First-principles data

V_O+H near the interface of the HfO2/SiO2/Si(001) stack (model 2), 0.8 Å into the amorphous SiO2 from interface 1, the upper (001) face of Si against SiO2 | r2SCAN (remark: one site in one model; shallow levels aren't counted; the passivant doesn't stay bonded at the defect; its depth differs with its charge) | equilibrium trap charge state with EF at Ev of Si: 1 e | q(EF = EC), Si: -1 e
an O vacancy with added H near the interface of SiO2 on Si(001), 0.3 Å into the Si from interface 1 | HSE06 (remark: one site in one model; shallow levels aren't counted; its depth differs with its charge) | equilibrium trap charge state with EF at Ev of Si: 1 e | q(EF = EC), Si: -1 e
an O vacancy near the interface of Hf0.5Zr0.5O2/SiO2 on Si(001), 2.7 Å into the amorphous Hf0.5Zr0.5O2 from interface 2, the first interface of SiO2 with Hf0.5Zr0.5O2, at a site bonded to 1 Hf + 2 Zr | r2SCAN (remark: one site in one model; shallow levels aren't counted; includes a wider rearrangement of the stack; a lower structure may be missing) | equilibrium trap charge state with EF at Ev of Si: 2 e | q(EF = EC), Si: 0.00 e
O-vacancy center plus extra S in the near-interface region of the HfO2/Si(001) structure, 0.3 Å into the amorphous HfO2 from interface 1, the upper (001) face of Si against HfO2 | HISS (remark: one site in one model; shallow levels aren't counted; includes a wider rearrangement of the stack) | equilibrium trap charge state with EF at Ev of Si: 2 e | q(EF = EC), Si: 0.00 e